compound  space group  method  remark  result
TbCoSi  Pnma  r²SCAN  4f moments left out  maximum local magnetic moment 1.04 Bohr magnetons; magnetic polarization J 0.00 T; modulus of the electron spin polarization P(EF) 0.00 %; energy of the lowest non-ferromagnetic order relative to the ferromagnetic state -35 meV per magnetic atom
Sb7(PF6)F34  No. 2  rev-vdW-DF2  -  cell volume per atom 14.6 Å³/atom
Nb3P(210) slab  No. 86  r²SCAN  -  E_vac − EF 3.56 eV
HgCd4S5  I-4  r2SCAN+rVV10  -  cell volume per atom 25.1 Å³/atom